compound	case	functional	remark	result
isolated neutral Pd–Te atom pair	state: lowest found, energy reference: free atoms	scalar-relativistic CCSD(T)	not checked against measurements	energy relative to the separated atoms at R = 1.6 Å 15.93 eV; energy relative to the separated atoms at R = 1.8 Å 4.271 eV; energy relative to the separated atoms at R = 2 Å -0.425 eV; energy relative to the separated atoms at R = 2.2 Å -2.057 eV
the reaction Ir(EtCp)(chd)(g) + 3/16 chd(g) → Ir(s) + cyclo[C(CHCH3)CHCHCHCH](g) + C6H6(g) + 9/8 CH4(g)	chd: 1,3-cyclohexadiene	CCSD(T) with measured sublimation enthalpies	-	ΔH$_{rxn}$(298 K) -0.14 eV
polar Pca2₁ ZrO$_{2}$ with cation-site fractions of 6.25% Sc and 6.25% Nb	stress-free, Zr$_{28}$Sc$_{2}$Nb$_{2}$O$_{64}$ SQS supercell, one configuration	PBEsol	not checked against measurements	direction-averaged optical permittivity 5.61
gaseous Ga(NMe3)	name: (trimethylamine)gallium	r2SCAN-D4//ωB97X-D3(BJ)	not checked against measurements	vertical IE 4.92 eV; AIE 4.85 eV